{"compound": "NiSi2", "space_group": "Cmce", "method": "r2SCAN meta-GGA", "density of states N(E) averaged over approximately EF ± 0.4 eV [states/eV per atom]": 0.278}
{"compound": "CaAgF4", "space_group": "I4/mcm", "method": "SCAN+rVV10", "density of states N(E) averaged over approximately EF ± 0.4 eV [states/eV per atom]": 0.442}
{"compound": "Zr2GaO", "space_group": "Cm", "method": "DFT-LDA", "density of states N(E) averaged over approximately EF ± 0.4 eV [states/eV per atom]": 0.664}
{"compound": "LuZrRu2", "space_group": "Fm-3m", "method": "rSCAN", "density of states N(E) averaged over approximately EF ± 0.4 eV [states/eV per atom]": 0.432}
{"compound": "La6Pb3O2", "space_group": "I4/mmm", "method": "WC", "density of states N(E) averaged over approximately EF ± 0.4 eV [states/eV per atom]": 0.586}
{"compound": "In7N3Sb4", "space_group": "R3", "system": "P = 4 GPa", "method": "DFT-LDA", "density of states N(E) averaged over approximately EF ± 0.4 eV [states/eV per atom]": 0.192}
{"compound": "Pd9InSb2", "space_group": "P-3m1", "method": "r2SCAN meta-GGA", "density of states N(E) averaged over approximately EF ± 0.4 eV [states/eV per atom]": 0.354}
{"compound": "TiCoAl2", "space_group": "Cmmm", "method": "HSE06 hybrid DFT", "density of states N(E) averaged over approximately EF ± 0.4 eV [states/eV per atom]": 0.431}